First-principles data

With B3LYP, we obtain for Ti$_{2}$PtNiSi$_{2}$ (space group R3m, #160) a calculated band gap of 1.81 eV. Calculations on Ti$_{2}$V$_{2}$Cu$_{3}$ (space group P3m1, #156) with PET-MAD-S 1.6 (machine-learned potential) yield a formation energy of 0.01 eV/atom. Calculations on PtCu$_{6}$Pb (space group P-6m2, #187) with r²SCAN yield a volume of 13.6 Å³/atom. With GGA-PBEsol, we obtain for Ca$_{2}$IrO$_{4}$ (space group I4/mmm, #139) a formation energy of -1.99 eV/atom.